Calculated properties

LDA predicts that AuCuSn₂ [P3̄m1, No. 164] has an average DOS within approximately ±0.4 eV of the Fermi level of 0.329 states/eV per atom.
PBEsol gives the (112̄0) face of Ti₄CuAl₃ [R3m, No. 160] (thickness t = 7.1 Å) an average DOS within approximately ±0.2 eV of the Fermi level of 1.031 states/eV per atom.
LDA predicts that KTlHgSnTe₄ [I222, No. 23] (remark: doubtful: it includes the strain energy of another functional's geometry) has a ΔH_mix relative to Tl₂HgSnTe₄ (I4̄2m) and K₂HgSnTe₄ (I4̄2m) of -6.089 meV atom⁻¹.
v2-sregTM predicts that a neutral Cu vacancy defect in SrCuGe [P6̄m2, No. 187] (cell size N_atoms = 24) has an average DOS within approximately ±0.4 eV of the Fermi level of 0.575 states/eV per atom.
LDA gives a neutral O vacancy defect (next to 1 Co and 2 Rh) in IrRh₂CoO₈ [Cmmm, No. 65] (cell size N_atoms = 24) an average DOS within approximately ±0.4 eV of the Fermi level of 0.621 states/eV per atom.
optB86b-vdW gives a neutral Ga vacancy defect (site 2 of 3) in InGa₃Al₃N₇ [R3m, No. 160] (pure-element reservoirs, 42-atom supercell) (remark: doubtful: it includes the strain energy of another functional's geometry) an E_form of 7.3 eV.
r2SCAN gives Zn₃BiI₃ [Pm, No. 6] a mass per unit volume of 5.238 g/cm3, an avg. NN distance rNN of 2.667 Å, a lattice parameter along the a axis of 7.298 Å, a unit-cell edge length b of 4.486 Å, a c-axis lattice parameter of 7.611 Å and a ∠(a, c) of the conventional cell of 91.05 degrees.
HSE06 predicts that a (100) film of YMnSiN (about 7 Å thick (on the ordered crystal's own axes), with Fe for the outermost Mn) has a calculated energy gap of 0.0 eV.
r2SCAN+rVV10+SOC gives Y₂Sc₂CSb₂ [I4/mmm, No. 139] a mean atomic volume of 22 Å³/atom.
SevenNet-l3i5 (machine-learned potential) predicts that YFe₂O₆ [P3̄1m, No. 162] has a mean atomic volume of 12 Å³/atom.
HSE06 gives substitutional Pb on the Sn site in CaPd₂Sn [P6₃/mmc, No. 194] (1/8 substitution) a substitution energy E_sub of 0.6 eV.
r2SCAN+SOC gives substitutional Ra on the La site in LaCuO₃ [R3̄c, No. 167] (12.5% Ra doping) (remark: doubtful) an average DOS within approximately ±0.4 eV of the Fermi level of 0.222 states/eV per atom.
r2SCAN gives a (11-20) film of TiAuAl (about 11 Å thick, with Sn for the outermost Al) (remark: doubtful) a calculated energy gap of 0.0 eV.
MS1 gives the (100) face of Hf₂WTiO₈ [Imm2, No. 44] (thickness t = 10.0 Å) a net magnetization of 0.2 μB/atom.
HSE06+D3 predicts that a nanosheet of ReSTe [P1̄, No. 2] (2L) has a calculated Eg^dir of 1.599 eV.
PBEsol gives a neutral vanadium vacancy defect in VMo₇ [R3̄m, No. 166] (V-rich environment, 32 atoms per supercell) an E_form of 3.7 eV.